1T-SnSe2 (P-3m1) (-2.25% uniaxial strain along [1-100]) was studied in DFT-LDA, where its min. optical phonon freq. at Γ (imag. as negative) equals 126.9 cm-1.